Calculated properties

| compound | symmetry | system | method | cubic forces at classical thermal displacements percent of harmonic | four phonon percent of heat carrying phonons scattering | tunnelling percent of conductivity |
|---|---|---|---|---|---|---|
| Ti$_{2}$Ni$_{2}$SnSb | I$\bar{4}$2d | at 300 K | r²SCAN | 16 | 4 | 3 |
| Mn$_{2}$VF$_{6}$ | P4$_{2}$/mnm | at 300 K | r2SCAN+U | 23 | 15 | 9 |
| Cr23C6-type Co$_{23}$B$_{6}$ | - | at 300 K | r²SCAN | 16 | 5 | 7 |
| PtSiS | Pca21 | at 600 K | r²SCAN | 16 | 8 | 1 |